## Cu3Ni2Fe3 (0 0 1) surface (space group P4/mmm, No. 123)
r²SCAN results
surface energy: 1.75 J/m²

## MoTl3NF5 (space group P1, No. 1)
r²SCAN+U results
volume: 19.0 Å³ per atom

## In3AlGeSiAs4 (space group Pmn21)
HSE06 with spin-orbit coupling, on the junction's k-mesh results
calculated band gap of the junction's crystal, with spin-orbit coupling: 1.02 eV

## ZnSc3H4 (space group P4/mmm, No. 123), spin-orbit: if heavy
r²SCAN results
phonon-limited resistivity at 300 K along the best direction in r2SCAN, with any correction for spin-orbit coupling: 20.20 μΩ cm
ratio of the highest to the lowest resistivity by direction in r2SCAN, with any correction for spin-orbit coupling: 1.19
phonon-limited resistivity at 77 K by Ziman's formula in r2SCAN, with any correction for spin-orbit coupling: 2.79 μΩ cm
rise of the phonon-limited resistivity with temperature at 300 K: 0.395 % per K
Drude lifetime of the electrons at 300 K in r2SCAN, with any correction for spin-orbit coupling: 11.9 fs
plasma energy in r2SCAN, with any correction for spin-orbit coupling: 4.38 eV

## PbBi4Ta2O11Te (space group Pmc21)
r²SCAN results
energy of formation: -1.91 eV per atom

## Al2CrMoO6 (space group P-3m1), temperature: 300, grain: 20
Boltzmann equation in PET-OMat, on a structure that the potential relaxed and DFT didn't results
mean lattice thermal conductivity at 300 K by the Boltzmann equation in a learned potential: 37.48 W/(m K)
lattice thermal conductivity in its best direction at 300 K by the Boltzmann equation in a learned potential: 44.59 W/(m K)
lattice thermal conductivity in its worst direction at 300 K by the Boltzmann equation in a learned potential: 23.28 W/(m K)
ratio of the best direction's lattice thermal conductivity to the worst's at 300 K by the Boltzmann equation in a learned potential: 1.92
mean lattice thermal conductivity with one isotope of each element at 300 K by the Boltzmann equation in a learned potential: 39.00 W/(m K)
mean width of the phonons, as a share of their frequency, at 300 K by the Boltzmann equation in a learned potential: 0.66 %

## V2LiO2F (space group P-3m1, No. 164)
r²SCAN+U results
shear modulus: 25 GPa
Young's modulus: 68 GPa

## RuBi2Te4 (space group R-3m, No. 166)
HSE06 results
remark: without spin-orbit coupling
calculated band gap: 0.68 eV